We ran HSE06 + spin-orbit coupling on mobile electrons in β-Ag₂Te [P2₁/c] and found that its thermopower S with 1e+18 carriers/cm³ at 300 K is -49 μV K⁻¹ and its thermopower S with 1e+19 carriers/cm³ at 300 K is -46 μV K⁻¹. We ran DFT-r2SCAN on A-type Pm₂O₃ (T = 600 K) and found that its phonon frequency at which cumulative κ_lat reaches 50% of the total is 70 cm⁻¹ and its phonon frequency at which cumulative κ_lat reaches 90% of the total is 351 cm⁻¹. When Sr2YAlS5 [Cmc21] is calculated with DFT-r2SCAN, the r.m.s. amplitude of vibration of strontium parallel to the a axis at 298 K is 0.089 Å, the rms vibrational amplitude of Sr in the b direction at 298 K is 0.123 Å, the u_rms of Sr along c at 298 K is 0.112 Å, the r.m.s. amplitude of vibration of yttrium parallel to the a axis at 298 K is 0.079 Å, the rms vibrational amplitude of Y in the b direction at 298 K is 0.094 Å and the u_rms of Y along c at 298 K is 0.097 Å. We ran DFT-r2SCAN on monoclinic AgScV₂O₇ (silver scandium vanadium oxide) [C2] and found that its dominant Raman mode frequency is 434 cm⁻¹, its percent of the area under the Raman spectrum due to the strongest band is 16, its Raman scattering efficiency S of the strongest mode is 460 ×10⁻⁹ per cm per sr, its sum of the scattering efficiencies of all Raman lines is 2900 ×10⁻⁹ per cm per sr and its isotropic average of the electronic dielectric tensor is 4.59.